{"compound": "YCuTeS", "space_group": "P21/c", "system": "Te vacancy", "method": "r²SCAN with HSE06 band edges", "remark": "further charges may be stable", "(2+/0) level relative to the valence band maximum [eV]": 0.60, "(2+/0) level's depth below the conduction band minimum [eV]": 0.54}